Computed values

Au<sub>2</sub>NiZn (space group P4/mmm), neutral Au-on-Ni antisite, 32-atom cell by PBEsol => electronic density of states near the Fermi level (within about 0.4 eV) 0.324 states/eV per atom
SrCaCu2P2 (space group P-3m1), neutral Cu vacancy, 24-atom cell by PBEsol => electronic density of states near the Fermi level (within about 0.4 eV) 0.174 states/eV per atom
C<sub>2</sub>Hf<sub>5</sub>N<sub>4</sub>Zr (space group P-3m1) by r2SCAN => electronic density of states near the Fermi level (within about 0.4 eV) 0.242 states/eV per atom
Cr<sub>2</sub>CuPt<sub>9</sub> (space group P4/mmm), Ti at the Cr position, 1 in 8 by PBEsol => electronic density of states near the Fermi level (within about 0.4 eV) 1.063 states/eV per atom, degree of spin polarisation around E<sub>F</sub> 35.35 %, net spin magnetization integrated over the cell 16.99 μ_B, maximum local spin moment 2.633 μ_B
Nb4VC5 (space group C2/m), Si substituting for C (next to 4 Nb and 2 V), 1 in 15 by HISS => electronic density of states near the Fermi level (within about 0.4 eV) 0.244 states/eV per atom
CGe<sub>3</sub>Si<sub>3</sub>Sn (space group R3m), Ga at the Sn position, 1 in 4 by LDA => electronic density of states near the Fermi level (within about 0.4 eV) 0.110 states/eV per atom
GaO<sub>8</sub>Pt<sub>3</sub> (space group R-3m), Hg at the Ga position, 1 in 4 by LDA => electronic density of states near the Fermi level (within about 0.4 eV) 0.551 states/eV per atom
CoIr<sub>6</sub>Ni (space group C2/m), neutral vacant Ir site (next to 1 Co, 8 Ir and 3 Ni), 32-atom cell by PBEsol => electronic density of states near the Fermi level (within about 0.4 eV) 1.196 states/eV per atom, degree of spin polarisation around E<sub>F</sub> -1.00 %, net spin magnetization integrated over the cell 4.497 μ_B, maximum local spin moment 0.965 μ_B
ScZn<sub>3</sub>Zr<sub>2</sub> (space group P4/mmm) by r²SCAN+SOC => electronic density of states near the Fermi level (within about 0.4 eV) 0.672 states/eV per atom
CaY3Ag4 (space group P4/mmm), neutral Y interstitial, 32-atom cell by LDA => electronic density of states near the Fermi level (within about 0.4 eV) 0.745 states/eV per atom
Al<sub>3</sub>AsB<sub>4</sub>N<sub>6</sub> (space group R3m), P at the N position (site 1 of 6), 4.17% P by PBEsol => electronic density of states near the Fermi level (within about 0.4 eV) 0.052 states/eV per atom
HfTa2MoC4 (space group I-4m2), Sn substituting for Ta (site 1 of 2), 25% Sn by r²SCAN+rVV10+SOC => electronic density of states near the Fermi level (within about 0.4 eV) 0.304 states/eV per atom